Calculated properties

With AM05, we obtain for Sc7Ni2Te2 (Imm2) a density of states within about 0.4 eV of the Fermi level of 0.969 states/eV per atom.